Simulation summary

HSE06 hybrid DFT gives the (100) surface of TlCuF3 (space group I4/mcm) (8.9 Å film) (remark: doubtful: it includes the strain energy of another functional's geometry) a surface formation energy of 0.17 J/m2.